Computed values

| formula | space group | method | energy above the ground-state hull [meV atom⁻¹] | crystal binding energy relative to isolated atoms [eV per atom] | density ρ [g/cm³] | spin-orbit-corrected formation energy per atom [eV per atom] |
|---|---|---|---|---|---|---|
| LaAgTeS | R3̄m | r2SCAN+rVV10 | 14 | 4.73 | 6.09 | -1.477 |